DFT results

LiF(100), reaction Li* + en(g) → Li(en)* (en = ethylenediamine) at a top Li atom (originally bonded to 5 F), 1.18 nm² cell / RPBE//r2SCAN+rVV10 (remark: not checked against measurements) / ligand-uptake reaction energy 0.00 eV
β-Si3N4 (P63/m), C on N's site next to a vacancy of N, on the N site with 3 Si neighbours at a mean 1.73 Å and the N site with 3 Si neighbours at a mean 1.74 Å, net spin 1 μB at charge -1 and 0 μB at charge -2, in a metastable form at charge -2 / r2SCAN (remark: the pair isn't bound at some charges) / configuration coordinate displacement ΔQ for the -1/-2 transition 2.42 amu^½ Å / ΔR_max between charge states -1 and -2 0.32 Å
zinc-blende indium phosphide, rhenium incorporated on the indium sublattice, in its lowest form at each charge / r2SCAN / relaxation volume in charge state +1 with the Fermi level at the valence band maximum -11.5 Å³ / defect relaxation volume in charge state +1 at EF = E_CBM 2.2 Å³ / gradient of formation energy against tensile biaxial strain, (001) plane, charge +1, p-type limit (EF at VBM) 44 meV/% / strain derivative of the defect formation energy under uniaxial tension along [110], charge state +1, Fermi level at the VBM 22 meV/%
La-doped, O-deficient tetragonal Hf0.75Zr0.25O2 (P42/nmc) with La on 12.5% of cation sites and compensating vacancies on 3.12% of O sites, stress-free, one quasi-random Hf21Zr7La4O62 cell / r2SCAN (remark: the same calculation in r2SCAN+rVV10 missed its lab check; the tetragonal cell is distorted, and is tetragonal only on average; nearer to cubic than to tetragonal) / relative energy with respect to the ferroelectric Pca2_1 phase -16.8 meV per formula unit
the aqueous cleavage of the Ge-Ge bond of Ge(OH)F2-GeH3 (a cluster model of germanium) by HF2⁻, 3 further explicit waters, etchant at 1 mol/L, associative path / PBE0-D3(BJ)/SMD//B3LYP-D4 (remark: this method missed its lab check) / Gibbs free energy of the reactant complex relative to the separated reactants at 25 °C 21.1 kJ mol⁻¹ / relative free energy ΔG of the adduct IM1 at 25 °C (separated reactants taken as zero) 8.0 kJ mol⁻¹ / Gibbs free energy change from the free reactants to the second transition state (formation of the Ge–F bond and 3 hydrogen transfers) at 25 °C 51.5 kJ mol⁻¹ / second-intermediate free energy referenced to the free reactants (adduct, 25 °C) 19.6 kJ mol⁻¹ / Gibbs energy of the third transition state relative to the separated reactants (Ge-Ge breaks and H transfer, 25 °C) 140.1 kJ/mol / Gibbs free energy of intermediate 3 (bond cleaved, new group on the central atom) relative to the separated reactants at 25 °C 118.0 kJ mol⁻¹
cubic boron nitride, hafnium interstitial, in the lowest form on its migration path / PBEsol (remark: not checked against measurements) / relaxation volume in charge state +2 with the Fermi level at the valence band maximum 26.5 Å³ / defect relaxation volume in charge state +2 at EF = E_CBM 27.3 Å³
ditantalum nitride (P-3m1), freestanding 0.47-nm-thick (01-11)-oriented thin film, 6 atomic layers, both faces Ta-terminated and cut 0.18 Å above the next N layer, 300 K, current along [11-2-3] / RPBE on rescaled r2SCAN geometries (remark: not checked against measurements) / ballistic Landauer conductance per unit width at μ − EF = -0.2 eV 2.29 G₀/nm / ballistic Landauer conductance per unit width at μ − EF = -0.1 eV 2.94 G₀/nm / ballistic Landauer conductance per unit width at μ − EF = +0.1 eV 6.18 G₀/nm / ballistic Landauer conductance per unit width at μ − EF = +0.2 eV 6.68 G₀/nm
Ga2O3 (amorphous), Ga atom (bonded to 4 O; to 5 O without the defect; 3.89 Å from the defect) at an O vacancy holding one H (charge +1; as H on metal; the missing O was bonded to 3 Ga; nearest metals Ga at 1.9 Å, Ga at 2.2 Å, Ga at 2.2 Å, Ga at 3.2 Å and Ga at 3.4 Å) / HSE06 on r2SCAN geometries (remark: such values missed their lab check; a learned potential made the glass) / ⁷¹Ga quadrupolar coupling constant C_Q 11.2 MHz
amorphous In-Ga-Zn oxide (In:Ga:Zn = 4:1:1), O atom (bonded to 3 In and 1 Zn; 3.54 Å from the defect) at interstitial H (charge -1; as H on metal; nearest metals In at 1.8 Å, In at 2.1 Å, Zn at 3.0 Å, In at 3.1 Å and In at 3.4 Å) / LAK on r2SCAN geometries (remark: such values missed their lab check; a learned potential made the glass; usually not the lowest form at this charge) / ¹⁷O quadrupole coupling constant (C_Q) -1.23 MHz
Ru2Al3 (I4/mmm), manganese diffusion by exchange with a vacancy, on Ru's site, paired with a vacancy of Ru / optB86b-vdW on r2SCAN geometries (remark: not checked against measurements) / binding energy of the solute–vacancy pair (positive values mean binding) 0.05 eV
amorphous Ga-Zn-O with Ga:Zn = 5:1, O atom (bonded to 1 Ga and 2 Zn; 3.78 Å from the defect) at interstitial H (charge -1; as a hydroxyl; nearest metals Ga at 2.5 Å, Ga at 2.5 Å, Ga at 2.5 Å, Zn at 2.6 Å and Ga at 3.2 Å) / LAK on r2SCAN geometries (remark: such values missed their lab check; a learned potential made the glass; metals trap two of the electrons) / ¹⁷O quadrupole coupling constant (C_Q) 4.92 MHz
pristine ruthenium (0001) substrate, surface Ru atom (bonded to H and 9 Ru; level with the adsorbate-free surface's top heavy atom; one of 4 alike) beside intact adsorbed Hf(NEt2)4, coverage 0.63 per nm² / RPBE ΔSCF on r2SCAN+rVV10 geometries (remark: its lab check passed, but had no case like this) / BE(Ru 3d5/2) relative to the Fermi edge with single-line experimental calibration 279.68 eV / Ru 3d5/2 relative binding energy (substrate line set to zero) -0.32 eV
otherwise H-covered diamond(001)-2×1, reaction H(g) + CH3* → CH4(g) (abstraction by a radical) at a surface C atom, a neighbouring C bears H, 1.01 nm² cell / RPBE//r2SCAN+rVV10 (remark: not checked against measurements) / binding energy before reaction (negative if bound) 0.04 eV / reaction energy ΔE, separated reactants → separated products -1.35 eV / energy of reaction from isolated reactants to adsorbed products, before any product desorbs -1.29 eV / ΔE_des of the gaseous product -0.06 eV
Bi3SbTe6 (R-3m), iodine incorporated on the tellurium sublattice, an ordered alloy, on the 3a site with 6 Bi neighbours at a mean 3.26 Å / r2SCAN+rVV10 / Q_Bader(I), q = +1 -0.51 e
Si3H8* → SiH3SiH2SiH2* + H* on Si-terminated tetragonal WSi2(112) with 14.5 preadsorbed Si atoms/nm², 1.24 nm² cell / harmonic transition-state theory on rev-vdW-DF2 (remark: this method missed its lab check on clean surfaces' barriers; the barrier may be far too high, as the path may not begin at the reactant's lowest pose; the search may have missed a lower arrangement of the layer) / log10 of the reactive sticking probability at 300 °C -3.3
HfZrO4 (Pc), Sr on Hf's site next to interstitial H, an ordered alloy, in its lowest form at each charge / DD-r2SCAN (remark: not checked against measurements) / relaxation volume in charge state -1 with the Fermi level at the valence band maximum 14.8 Å³ / defect relaxation volume in charge state -1 at EF = E_CBM 12.6 Å³ / gradient of formation energy against tensile biaxial strain, (001) plane, charge -1, p-type limit (EF at VBM) -272 meV/% / strain derivative of the defect formation energy under uniaxial tension along [100], charge state -1, Fermi level at the VBM -60 meV/%